Calculated properties

monoclinic HfO$_2$, defect pair of substitutional La on the Hf site and interstitial H ($\mathrm{La_{Hf}}$–$\mathrm{H_{i}}$), charge -2, C1 symmetry, local vibrational mode: the 2nd highest of 3 | PBEsol at r2SCAN's lattice | harmonic frequency calculated in the 96-atom host supercell with one k-point 1223 cm^-1
gaseous BMe2(OCH2CF3), name: dimethyl(2,2,2-trifluoroethoxy)borane | G0W0@ωB97X-D3(BJ)//ωB97X-D3(BJ) | electron binding energy of occupied level 7, numbered downward from the highest with degenerate levels taken together 14.5 eV | electron binding energy of occupied level 8, numbered downward from the highest with degenerate levels taken together 15.2 eV | electron binding energy of occupied level 9, numbered downward from the highest with degenerate levels taken together 15.2 eV | electron binding energy of occupied level 10, numbered downward from the highest with degenerate levels taken together 15.3 eV | electron binding energy of occupied level 11, numbered downward from the highest with degenerate levels taken together 15.6 eV | electron binding energy of occupied level 12, numbered downward from the highest with degenerate levels taken together 15.8 eV
hexagonal GaN, defect pair of substitutional Ca on the Ga site and substitutional In on the Ga site ($\mathrm{Ca_{Ga}}$–$\mathrm{In_{Ga}}$), charge +1, spin 1, about Cs symmetry, nucleus: N with 3 Ga at 1.96 to 1.99 Å and 1 Ca at 2.26 Å, with the most spin, mean of 2 alike | HSE | ¹⁴N Fermi contact hyperfine constant 13.7 MHz | dipolar hyperfine coupling T of ¹⁴N (A∥ = A$_{iso}$ + 2T) 17.7 MHz | ¹⁴N NQCC 3.93 MHz | electric field gradient asymmetry parameter 0.03 | N↑ − N↓ in the atom's Voronoi cell 0.749 electrons | l = 0 projected spin population in the atom's PAW sphere 0.019 electrons
amorphous InGaZnO_x (In/Ga/Zn molar ratio 2/1/2), In atom (bonded to 5 O; 3.74 Å from the defect) at interstitial H (charge -1; as H on metal; nearest metals Zn at 1.6 Å, In at 1.9 Å, Ga at 3.4 Å, Zn at 3.5 Å and Zn at 3.5 Å) | LAK on r2SCAN geometries (remark: such values missed their lab check, which had only other elements; a learned potential made the glass; usually not the lowest form at this charge) | ¹¹⁵In quadrupolar coupling constant C_Q 119 MHz
the transition state of the gas-phase abstraction Rh(Me-amd)(CO)2 + O → Rh(CH3NC(CH2)NCH3)(CO)2 + OH, triplet path; Me-amd: N,N'-dimethylacetamidinate | ωB97X-D3(BJ) | absolute frequency of the imaginary mode 1911 cm^-1 | Rh–O distance for the extra bond between the two reactants 2.23 Å | order of the additional rhodium-oxygen bond between the two reacting species from Mayer analysis 0.61 | total Hirshfeld charge of the reactant 1 fragment 0.33 e | net spin population on the first reactant fragment 1.14
aqueous cleavage of the Si-Si bond of Si(OH)$_2$-Si on an edge of a ten-atom silicon cage capped with H, as on a (100) face (a cluster model of silicon), by OH⁻ with N(CH$_3$)$_4$⁺, reactants plus 3 explicit H2O, preformed etchant complex conc. 1 M, associative mechanism | r2SCAN-D4/SMD//B3LYP-D4 (remark: this method missed its lab check) | Gibbs energy of activation at 25 °C taken as the largest increase from the reactants or any preceding minimum 59.6 kJ/mol | log10 of the pseudo-first-order Eyring rate constant per bond in s⁻¹ at 25 °C and 1 mol/L preassociated etchant 2.4
alpha-quartz SiO$_2$ (space group P3$_2$21), defect pair of substitutional As on the Si site and substitutional Ga on the Si site ($\mathrm{As_{Si}}$–$\mathrm{Ga_{Si}}$), charge +1, spin 1/2, about C1 symmetry, nucleus: O with 2 Si at 1.59 to 1.63 Å, 2.55 Å from the atom with the most spin | HSE (remark: HSE06, which gave the structure, may spread the hole too far) | isotropic ¹⁷O HFCC -10.2 MHz | ¹⁷O anisotropic HFCC A$_{aniso}$ (A∥ = A$_{iso}$ + 2A_aniso) -10.8 MHz | ¹⁷O quadrupolar coupling constant C$_Q$ -4.95 MHz | electric field gradient asymmetry parameter 0.29 | N↑ − N↓ in the atom's Voronoi cell 0.057 electrons | l = 0 projected spin population in the atom's PAW sphere 0.002 electrons
initially clean Pd(111) after adsorption of 11.4 O atoms per nm², cell area 0.79 nm² | rev-vdW-DF2//r2SCAN+rVV10 (remark: a rebuilt layer, which a real surface needn't reach; its electronic state is in doubt; r2SCAN+rVV10 missed its lab check on level shifts; r2SCAN+rVV10's magnetism here may be an artefact) | electron work function 6.39 eV | work-function difference, modified minus unmodified surface 0.89 eV